When TaV2Cr4Mo (Pmmm) is calculated with LAK, the DOS near EF (about ±0.2 eV) is 0.665 states/eV per atom.

We ran LDA on Sc3CoAg2 (P4/mmm) and found that its DOS near EF (about ±0.2 eV) is 0.906 states/eV per atom and its maximum spin magnetic moment on a single atom is 0.000 Bohr magnetons.

We ran PBEsol+SOC on Ti5Ta (P-62m) (ε = +2.4% along [0001], all other strain components zero) and found that its DOS near EF (about ±0.2 eV) is 1.516 states/eV per atom, its elastic strain energy is 6.269 meV atom⁻¹ and its applied uniaxial stress (σ > 0 for tension) is 4.867 GPa.

We ran WC on In2B2As3Sb (Fmm2) and found that its DOS near EF (about ±0.2 eV) is 0.086 states/eV per atom.

When Nb2Se3 (P21/m) (under biaxial strain of +2.4% in the (100) plane) is calculated with PBEsol+D3(BJ)-ATM, the DOS near EF (about ±0.2 eV) is 0.480 states/eV per atom, the elastic strain energy is 11.80 meV atom⁻¹ and the average in-plane stress (σxx + σyy)/2 (tensile > 0) is 3.988 GPa.

We ran LDA on CaRhF6 (R-3) and found that its DOS near EF (about ±0.2 eV) is 0.919 states/eV per atom, its spin polarisation in the vicinity of the Fermi level is -95.70 % and its maximum spin magnetic moment on a single atom is 0.644 Bohr magnetons.

When Na2Cd2GeSn (P-6m2) (keeping the Na2Zn2GeSn lattice) is calculated with r²SCAN+SOC, the DOS near EF (about ±0.2 eV) is 0.320 states/eV per atom.

We ran LDA on In4SSeTe4 (Cm) and found that its DOS near EF (about ±0.2 eV) is 0.203 states/eV per atom.

We ran PBEsol on Ba2Pt4GeSb3 (P-4m2) (+2.4% biaxial strain in the (110) plane) (remark: doubtful) and found that its DOS near EF (about ±0.2 eV) is 0.589 states/eV per atom.

When Nb2V3Fe (R-3m) (under biaxial strain of +1.6% in the (0001) plane) is calculated with LDA, the DOS near EF (about ±0.2 eV) is 0.937 states/eV per atom.

When BeHgGe2As4 (I-42m) is calculated with rSCAN, the DOS near EF (about ±0.2 eV) is 0.047 states/eV per atom.

When CePdAs2 (P4/nmm) is calculated with HISS, the DOS near EF (about ±0.2 eV) is 0.631 states/eV per atom.